compound	space group	functional	magnetization M [Bohr magnetons per atom]
Cs2PoF7	C2/c	DFT (r2SCAN)	0.0
Sr5In2N4	Cmce	DFT (r2SCAN)	0.0
Ba3Sr2Bi3	P63/mcm	r2SCAN+rVV10	0.0
RbHgFe2I8	P1	r2SCAN+U+rVV10	0.0
B2 TiCo	Pm-3m	rVV10	0.4
Y5Ta2C7	Cmmm	DFT (r2SCAN)	0.0
LiBa2Pt	R3m	r2SCAN+rVV10	0.0
Y3ZnGe2	Pnma	DFT (r2SCAN)	0.0
Ca2SnN	P21/m	DFT (r2SCAN)	0.0
BaLa2Rh	R3m	DFT (r2SCAN)	0.0
SrSnIrO6	P-31c	DFT (r2SCAN)	0.0
Co5GaS8	F-43m	DFT (r2SCAN)	0.0
RbAuNpSe3	Cmcm	r2SCAN+rVV10	0.0
MgVO3	P-1	r2SCAN+U	0.0
Sr6Mg23	Fm-3m	DFT (r2SCAN)	0.0
Y3PdSi2	Pnma	DFT (r2SCAN)	0.0